With PBEsol, we obtain for YAlO₃ [R-3c, no. 167] (+2.25% biaxial strain in the (0001) plane, other dimensions held) a wavenumber of the lowest-lying optical phonon at the Brillouin zone centre (negative if imaginary) of 40.88 cm-1.
Calculations on hexagonal NbB₂ (+2.4% biaxial strain in the (0001) plane) with optB88-vdW yield a wavenumber of the lowest-lying optical phonon at the Brillouin zone centre (negative if imaginary) of 387.3 cm-1.